formula & case & functional & theoretical max. energy gap near E$_F$ [eV] & theoretical electronic gap between occupied and empty levels [eV] & lab value \\
\hline
monoclinic silver(I) carbonate & substitutional Be impurity at the C site, 1 out of 6 & HSE06 & 1.354 & 0.337 & undoped Ag2CO3 (monoclinic, P21/m): band gap = 2.5 eV \\